formula	system	method	remark	RMS field spread σ$_{B}$ of the whole In, Ga and H EPR hyperfine pattern about its center of gravity [mT]	standard deviation σ of the entire In, Ga and H hyperfine pattern in ESR after removing the nucleus with the largest contribution [mT]	spin delocalization (participation ratio, fraction of the ~170-atom cell)
amorphous InGaZnO4	O vacancy (charge +1; the missing O was bonded to 1 Ga and 2 Zn; nearest metals Zn at 1.8 Å, Ga at 1.8 Å, Zn at 2.3 Å, Zn at 2.6 Å and Zn at 3.2 Å)	r2SCAN meta-GGA	not checked against measurements; a learned potential made the glass; it may ionize in a larger cell; this form is never the stable one in HSE06	31.4	10.1	0.056